Computed values

r2SCAN gives Pd5CuAl4 (#123) a DOS at E_F of 0.33 per eV per atom.